DFT results

Within r2SCAN with spin-orbit coupling, LiZrRhPb (F4̄3m) is found to have an overall share of the conduction edge's spins on one axis in r2SCAN of 33 % and a valley splitting of the valence edge in r2SCAN of 0.000 meV.